r2SCAN on r2SCAN+rVV10 geometries predicts that a surface Cu atom (bonded to 7 Cu, and to Cl of the adsorbate; 0.1 Å above the adsorbate-free surface's top heavy atom; one of 2 alike) beside the adsorbed product of the step SiH2Cl2 → SiH2Cl* + Cl* on bare Cu(110) (coverage 0.93 per nm²) (remark: the product may have lower forms) has a ground-state QTAIM charge of Cu of 0.21 e and a net Bader charge of the core-ionized copper atom, core-hole charge included of 0.69 e.
RPBE//rev-vdW-DF2 gives the reaction Ru(dmbd)* → Ru(CH3C(CH)C(CH2)CH3)* + H* on Ru/Si-terminated CsCl-type RuSi(110) precovered with 14.4 Si per nm² (0.97 nm² cell, dmbd: 2,3-dimethylbutadiene) (remark: the barrier may be too high, as the path starts above the reactants' lowest state; the surface itself rearranges; the layer rearranges into a higher form than its reference, and a lower one may exist; the barrier may be too low, as DFT didn't follow the whole path; it binds differently on the clean surface) a ΔΔE_TS (covered − clean, each vs. gas phase) of -0.57 eV.